formula; symmetry; system; method; remark; result
tetragonal Hf2Zr2NbN5; I4mm, #107; (1 1 0) surface, film 6.7 angstroms in thickness; HSE06; doubtful; work function 2.11 eV
monoclinic Ga3P2As; Cc, #9; (0 1 0) surface, film 11.7 angstroms in thickness; HISS; -; electron affinity 3.92 eV
Pt2Sn3; P63/mmc; Rh substituting for Sn (6-fold site), 16.7% Rh; r²SCAN; -; "lattice constant a 4.381 Å; lattice constant c 12.48 Å; mean distance from the doped site to its 6 nearest neighbours 2.851 Å; change in volume per atom -3.980 %"
tetragonal Hf2AgPdCu2; I4/mmm, #139; -; r²SCAN; -; "density of states within about 0.4 eV of the Fermi level 0.356 states/eV per atom; shear modulus (Hill average) 56.61 GPa; Young's modulus (Hill average) 151.1 GPa; highest zone-centre vibration of the computed cell 195.4 cm⁻¹; energy of mixing from HfPdCu and HfAgCu in the P4/mmm structure -21.63 meV/atom; Poisson's ratio (Hill average) 0.335"